Computed values

Crystal & Case & Theory & Remark & Result \\
\hline
clean monoclinic HfO$_{2}$($\bar{1}$11) & ordered monolayer of the phosphonic acid C12H27O3P (R-PO(OH)2 → RPO3H* + H*, R = dodecyl, H* on a surface anion) & r2SCAN+rVV10 on rev-vdW-DF2 geometries & this kind of calculation missed its lab check; at one density or more, a proton has passed between the heads, so the equation gives their average form; at one density or more, protons moved, so the layer isn't quite the equation's product & molecular surface concentration (2.29 or 4.58, whichever has the lower energy per molecule) 2.29 molecules/nm² \\
pristine Cu(111) & ordered monolayer of the carboxylic acid C12H25NO2 (R-COOH → RCOO* + ½ H2, R = 11-aminoundecyl) & BEEF-vdW on rev-vdW-DF2 geometries & this kind of calculation missed its lab check & surface density that minimises the energy per adsorbed molecule (3.64, 4.55 and 5.21 compared) 3.64 molecules/nm² \\
clean monoclinic WO$_{3}$(001) & ordered monolayer of the amine C6H7N (R-NH2 → RNH2*, R = phenyl) & rev-vdW-DF2 & this kind of calculation missed its lab check & molecular surface concentration (1.84 or 3.69, whichever has the lower energy per molecule) 1.84 molecules/nm² \\
pristine Ru(0001) & ordered monolayer of the sulfonic acid C12H26O3S (R-SO3H → RSO3* + ½ H2, R = dodecyl) & BEEF-vdW on rev-vdW-DF2 geometries & this kind of calculation missed its lab check & surface density that minimises the energy per adsorbed molecule (3.17, 3.97 and 4.54 compared) 3.97 molecules/nm² \\
pristine W(110) & ordered monolayer of the sulfonic acid C12H26O3S (R-SO3H → RSO3* + ½ H2, R = dodecyl) & optB88-vdW on rev-vdW-DF2 geometries & this kind of calculation missed its lab check & surface density that minimises the energy per adsorbed molecule (3.54, 4.04 and 4.72 compared) 4.72 molecules/nm² \\
OH-terminated α-cristobalite SiO$_{2}$(101) (single silanols, 4.9 nm⁻²) & ordered monolayer of the silanetriol C2H8O3Si (O-H* + R-Si(OH)3 → O-Si(OH)2R* + H2O, R = ethyl) & r2SCAN+rVV10 on rev-vdW-DF2 geometries & this kind of calculation missed its lab check; the silanes aren't cross-linked & molecular surface concentration (2.45 or 4.9, whichever has the lower energy per molecule) 2.45 molecules/nm² \\
clean monoclinic ZrO$_{2}$($\bar{1}$11) & ordered monolayer of the thiol C18H38S (R-SH → RS* + H*, R = octadecyl, H* on a surface anion) & r2SCAN+rVV10 on rev-vdW-DF2 geometries & this kind of calculation missed its lab check; at one density or more, protons moved, so the layer isn't quite the equation's product & molecular surface concentration (2.25 or 4.51, whichever has the lower energy per molecule) 2.25 molecules/nm² \\
clean Cu$_{2}$O(111) surface & ordered monolayer of the phosphonic acid C6H7O3P (R-PO(OH)2 → RPO3H* + H*, R = phenyl, H* on a surface anion) & r2SCAN+rVV10 on rev-vdW-DF2 geometries & this kind of calculation missed its lab check; a non-stoichiometric surface may be more stable; at one density or more, not every molecule is bonded to the surface; at one density or more, protons moved, so the layer isn't quite the equation's product; at one density or more, includes a rearrangement of the surface & molecular surface concentration (3.23 or 4.84, whichever has the lower energy per molecule) 3.23 molecules/nm² \\
adsorbate-free α-Al$_{2}$O$_{3}$(0001) & ordered monolayer of the amine C8H19N (R-NH2 → RNH2*, R = octyl) & rev-vdW-DF2 & this kind of calculation missed its lab check & surface density that minimises the energy per adsorbed molecule (2.56, 3.41 and 5.11 compared) 2.56 molecules/nm² \\
bare Mo(110) & ordered monolayer of the phosphonic acid C4H11O3P (R-PO(OH)2 → RPO3* + H2, R = butyl) & r2SCAN+rVV10 on rev-vdW-DF2 geometries & this kind of calculation missed its lab check & surface density that minimises the energy per adsorbed molecule (3.58, 4.09 and 4.77 compared) 3.58 molecules/nm² \\
bare Ta(110) & ordered monolayer of the phosphonic acid C18H39O3P (R-PO(OH)2 → RPO3H* + ½ H2, R = octadecyl) & BEEF-vdW on rev-vdW-DF2 geometries & this kind of calculation missed its lab check & surface density that minimises the energy per adsorbed molecule (3.72, 4.35 and 5.21 compared) 4.35 molecules/nm² \\
bare Ag(111) & ordered monolayer of the thiol C18H38S (R-SH → RS* + ½ H2, R = octadecyl) & BEEF-vdW on rev-vdW-DF2 geometries & this kind of calculation missed its lab check; without the metal adatoms that real thiolates bind & surface density that minimises the energy per adsorbed molecule (3.97, 4.63 and 5.56 compared) 4.63 molecules/nm² \\
bare Co(0001) & ordered monolayer of the phosphonic acid C12H27O3P (R-PO(OH)2 → RPO3H* + ½ H2, R = dodecyl) & optB88-vdW on rev-vdW-DF2 geometries & this kind of calculation missed its lab check & surface density that minimises the energy per adsorbed molecule (3.17, 3.81 and 4.76 compared) 3.17 molecules/nm² \\
clean TiN(100) surface & ordered monolayer of the alkyne C6H10 (R-C≡CH → RCC* + ½ H2, R = butyl) & r2SCAN+rVV10 on rev-vdW-DF2 geometries & this kind of calculation missed its lab check & surface density that minimises the energy per adsorbed molecule (3.2, 3.74 and 4.48 compared) 3.20 molecules/nm² \\